First-principles data

Q: What does r²SCAN+rVV10 give for the reaction Bi(CH3)3(g) → Bi(CH3)2* + CH3* (dissociative adsorption; Bi(CH3)2 goes to the P atom and CH3 to the In atom) at two bonded surface atoms (bare In and bare P) on bare InP(110) (simulation cell of area 1.47 nm²)?
A: The length of the new Bi-P bond in the product is 2.64 Å and the length of the new C-In bond in the product is 2.17 Å.